Computed values

formula, symmetry, method, remark, energy of mixing from TiNbSe and TiNbS in the P4/nmm structure [meV/atom]
Ti4Nb4SeS3, "I4mm, No. 107", r2SCAN+SOC, doubtful: it includes the strain energy of another functional's geometry, 2.439